{"formula": "CsGaS2-mC16", "sg": "C2/c", "xc": "HSE06", "calculated least direct gap [eV]": 4.44}
{"formula": "V2MgSr3O9", "sg": "P-3m1, #164", "xc": "r²SCAN", "calculated least direct gap [eV]": 1.67}
{"formula": "Ba2SbH", "sg": "R-3m, #166", "xc": "HSE06", "calculated least direct gap [eV]": 2.20}
{"formula": "LuLaSe2S", "sg": "P21/m, #11", "xc": "HSE06", "calculated least direct gap [eV]": 2.51}